Computed values

Calculations on gaseous AsHF2⁻ (doublet, anion of: difluoroarsine) with ωB97X-D3(BJ) yield a harmonic wavenumber (mode 1 of 6 in ascending order) of 100 cm-1, a harmonic wavenumber (mode 2 of 6 in ascending order) of 220 cm-1, a harmonic wavenumber (mode 3 of 6 in ascending order) of 374 cm-1, a harmonic wavenumber (mode 4 of 6 in ascending order) of 415 cm-1, a harmonic wavenumber (mode 5 of 6 in ascending order) of 988 cm-1 and a harmonic wavenumber (mode 6 of 6 in ascending order) of 2183 cm-1. Calculations on substitutional As on the Si site (As_{Si}) in β-Si3N4 (P6_3/m, #176) (charge state -1, off-site As (interstitial–vacancy-like), free-carrier scattering neglected, defect concentration 1×10²⁰ cm⁻³, directionally averaged) with PBEsol (partly with r²SCAN force constants) + T-matrix and Boltzmann transport (remark: the same calculation in r2SCAN missed its lab check on dopants that give free carriers; the defect's scattering is probably a little low; may not be converged in the phonon mesh; this method makes the pure crystal's conductivity far too high) yield a lattice thermal conductivity at 300 K (free paths limited by boundaries to 20 nm) of 15.6 W/(m K), a lattice thermal conductivity at 300 K (free paths limited by boundaries to 100 nm) of 27.6 W/(m K) and a lattice thermal conductivity at 300 K (free paths limited by boundaries to 1000 nm) of 45.1 W/(m K). Calculations on thermal ALD of PtSi on Si-terminated PtSi(011) (b < a < c setting) using sequential PtF6, Si2Cl6 and H2 pulses (doses: 10 Pa for 2 s then 100 Pa for 10 s then 100 Pa for 10 s, with 5 s purges) with a mean-field microkinetic model on rev-vdW-DF2 (worse than guessing on published processes) (remark: this model missed its lab check; saturation is unsure, as dense layers rebuild the surface; by-products leave only because the model's crowding weakens their binding; self-limited growth, off the film's composition) yield a net Pt growth per cycle (400 °C) of 0.66 atoms/nm² and a net Si growth per cycle (400 °C) of 0.00 atoms/nm². With r²SCAN+rVV10, we obtain for La-doped m-HfO2 (space group P21/c), 6.25 cat.% La, with 1.56% compensating and 3.12% uncompensated vacancies on the O sites (fully relaxed, single Hf30La2O61 SQS) (remark: not checked against measurements) a Hill bulk modulus of 169 GPa and a Hill shear modulus of 95 GPa. With DD-RSH-CAM, we obtain for substitutional As on the Ga site (As_{Ga}) in GaP a highest stable charge of 2 e and a lowest stable charge of -1 e. With r²SCAN+rVV10//rev-vdW-DF2, we obtain for C2H2_ad → 2 CH_ad on Al/Co-terminated CoAl(110) (remark: not checked against measurements; the slab's lower magnetic state isn't used) a reaction energy (each species adsorbed separately) of 0.37 eV. With HSE06 + Boltzmann transport with a constant mean free path, we obtain for orthorhombic Ni3Sb (Pmmn, #59) (after r2SCAN structural relaxation, unit cell with a < c < b) (remark: the same calculation in r2SCAN missed its lab check) an apparent carrier density from the size of the mean Hall coefficient at 295 K of 32.7 ×10²² cm⁻³ and a Hall mobility at 295 K per nm of mean free path of 0.225 cm²/(V s). With r2SCAN, we obtain for Ti on Li's site in ferroelectric LiNbO3 (R3c) a Bader charge of the Ti atom (defect charge +3) of 2.35 e, a Bader charge of the Ti atom (defect charge +2) of 2.16 e and a Bader charge of the Ti atom (defect charge +1) of 2.10 e. Calculations on the reaction [C4H9N]H* + HfCp(NMe2)3 → [C4H9N]Hf(C5H5)(NMe2)2* + HNMe2 (HfCp(NMe2)3 = (cyclopentadienyl)tris(dimethylamido)hafnium) at a full inhibitor layer of butylamine (bound by BuNH2 + OH* → C4H10N* + H2O; 4.2 per nm²) on amorphous HfO2 with 6.7 OH per nm² (1.19 nm² cell, gas at 10 Pa) with transition-state theory on r²SCAN+rVV10 (remark: not checked against measurements; a higher saddle may lie on the way; one patch of a glass that a learned potential made; with estimated vibrations) yield a Arrhenius activation energy of the reaction from the adsorbed state (250 °C) of 2.95 eV, a log10 of the prefactor of the reaction from the adsorbed state in s⁻¹ (250 °C) of 8.1, a log10 of the rate constant of the reaction from the adsorbed state in s⁻¹ (250 °C) of -20.3, a log10 of the reverse rate constant in s⁻¹ (250 °C) of 7.6 and a log10 of the reaction probability per collision (250 °C) of -32.4. With r²SCAN+rVV10, we obtain for silicon-doped ZrO2, monoclinic P21/c polymorph, 12.5% cation-site doping (fully relaxed, single Zr28Si4O64 SQS) (remark: the monoclinic phase is strongly distorted; a more distorted form of the stress-free monoclinic phase is lower) a density of 5.571 g/cm³ and an effective polar phonon frequency of 326 cm-1. With LC-ωPBE-D3(BJ)/SMD//B3LYP-D4, we obtain for the aqueous reaction HF + P(O)(OH)2(OB(OH)2) → H3PO4 + BF(OH)2 (undissociated molecules at 1 mol/L in pure water, no explicit solvent) (remark: ωB97M-V favors borates' fluorination far too much, to judge by measurements; the continuum hydrates HF too weakly) a Gibbs energy of reaction at 25 °C of -30.9 kJ/mol. With r2SCAN, we obtain for interstitial H in amorphous In-Ga-Zn-O with an In:Ga:Zn atomic ratio of 1:2:1 (average for O sites with 1 In, 2 Ga and 1 Zn nearest neighbors) (remark: a learned potential made the glass; not checked against measurements) an energy relative to the average O site (charge +1) of 0.16 eV. With r²SCAN-D4/SMD//B3LYP-D4 with no outer waters, we obtain for the aqueous equilibrium [Y(H2O)8]³⁺ + C6H5O7³⁻ ⇌ [Y(C6H5O7)(H2O)5] + 3 H2O (ligand, in any protonation state: citrate) (remark: the same calculation in ωB97M-V/SMD missed its lab check; the method's mean absolute error on like measurements is 8.8 log units) a log10 of the binding constant at 25 °C of 23.2. With transition-state theory on rev-vdW-DF2//r²SCAN+rVV10, we obtain for the reaction C2H3O2* + H* → AcOH at a full inhibitor layer of acetic acid (bound by AcOH + OH* → C2H3O2* + H2O; 3.4 per nm²) on amorphous WO3 with an OH density of 4.1 nm⁻², as a model of native W oxide (cell footprint 1.46 nm²) (remark: r2SCAN+rVV10 missed its lab check on layers' densities and losses; a higher saddle may lie on the way; one patch of a glass that a learned potential made) a Arrhenius activation energy of the forward reaction (250 °C) of 0.72 eV, a log10 of the rate constant of the forward reaction in s⁻¹ (250 °C) of 5.6 and a log10 of the reverse rate constant in s⁻¹ (250 °C) of 12.7. With rev-vdW-DF2 with HSE06 band edges, we obtain for vanadium (V, which isn't a vacancy) on In's site in zinc-blende InP (F-43m) (with the pure elements as reservoirs) (remark: not checked against measurements) a formation energy with Fermi level in mid gap of 0.53 eV and a most stable charge with Fermi level in mid gap of 0.00 e. Calculations on an isolated slab with 6 metal-atom layers built from bulk ferroelectric Pca21 ZrO2 in the (101) orientation (bare slab, polar direction along c) with r²SCAN+rVV10 (remark: not checked against measurements; it may have no barrier to the lower form; only metastable) yield a mean bond length of O bound to 2 cations (at the polarization's positive face) of 2.01 Å, a mean Bader charge of O bound to 2 cations (at the polarization's positive face) of -1.26 e, a mean bond length of O bound to 3 cations (at the polarization's positive face) of 2.15 Å and a mean Bader charge of O bound to 3 cations (at the polarization's positive face) of -1.32 e. With LAK on r²SCAN geometries, we obtain for an H atom (of a hydroxyl; nearest O at 0.990 and 1.70 Å; its O has Zn at 1.94 Å (which has 4 O), In at 2.11 Å (5 O)) at interstitial H (charge +1; as a hydroxyl; nearest metals Zn at 2.5 Å, In at 2.6 Å, Ga at 2.9 Å, Zn at 2.9 Å and Zn at 3.1 Å) in a-InGaZnO4 (cooling rate 3 K/ps) (remark: such values missed their lab check, which had only other elements; a learned potential made the glass; includes a lasting rearrangement of the glass) a quadrupole coupling C_Q of ²H of 0.213 MHz and a field-gradient asymmetry η of 0.04. Calculations on the second transition state in the aqueous cleavage of the B-O bond of B(OH)2-OPO(OH)2 (a cluster model of borophosphosilicate glass) by OH⁻ (3 further explicit waters, etchant at 1 mol/L, associative path; at this point: H transfer) with ωB97M-V/SMD//B3LYP-D4 yield a B-O Wiberg bond order (bond to the leaving group) of 0.69, an intrinsic atomic orbital charge on the central B of 0.90 e and an intrinsic atomic orbital charge on the leaving O of -0.89 e. Calculations on Pd diffusing by the vacancy mechanism in orthorhombic TiSi2 (Fddd, #70) (on the Si sublattice, in a pair with one Si vacancy, cell setting with a < b < c) with PBEsol on r²SCAN geometries (remark: not checked against measurements) yield a solute-vacancy binding energy (positive if they attract) of 0.76 eV. With B2GP-PLYP-D3(BJ)//ωB97X-D3(BJ), we obtain for the gas-phase electron-impact dissociative ionization e + B(NH2)3 → B(NH2)2⁺ + NH2 + 2e (remark: not checked against measurements) a thermochemical threshold energy at 0 K of 11.06 eV. With r²SCAN+rVV10, we obtain for an isolated slab with 8 metal-atom layers built from bulk ferroelectric Pca21 Hf0.5Zr0.5O2 in the (101) orientation (polar axis c, Hf and Zr in alternate planes, with 1 × (O replaced by N on the positive face and H⁺ added on the negative face) per 37 Å² cell) (remark: the same calculation in HSE06 missed its lab check; sensitive to the arrangement of H; the k-mesh can miss a band edge) an ionisation energy (from the bulk band edge, polarization's positive face) of 6.44 eV and an ionisation energy (from the bulk band edge, polarization's negative face) of 6.06 eV. Calculations on the removal of one surface atom as GeF4(g) on Si0.5Ge0.5(100)-(2×1) with one H on each dimer atom, after exchanging 4.9 H per nm² for F (simulation cell with a 1.23 nm² cross-section parallel to the surface) with HSE06//r²SCAN+rVV10 (remark: not checked against measurements; a rebuilt layer, which a real surface needn't reach; an upper bound; one random arrangement of the alloy) yield a removal energy (at the easiest site found, with any ligands taken from the surface) of 5.89 eV. With r²SCAN-D4//ωB97X-D3(BJ), we obtain for the gas-phase dissociation GeCl(NMe2)2 → Ge(NMe2)2 + Cl (remark: not checked against measurements) a bond dissociation energy at 0 K of 2.43 eV. With r2SCAN, we obtain for an O atom (bonded to 2 In, 1 Ga and 1 Zn; 3.06 Å from the defect) at an O vacancy (charge 0; the missing O was bonded to 2 In and 2 Zn; nearest metals In at 1.7 Å, Zn at 2.1 Å, In at 2.2 Å, Zn at 2.6 Å and Ga at 3.2 Å) in amorphous In-Ga-Zn-O (In:Ga:Zn = 3:1:1) (remark: not checked against measurements; a learned potential made the glass; with the core hole its sign may differ) an initial-state O 1s binding-energy shift (relative to its element's mean in the defect-free film) of 0.84 eV and an initial-state O 1s binding-energy shift (relative to the same atom without the defect) of 0.17 eV.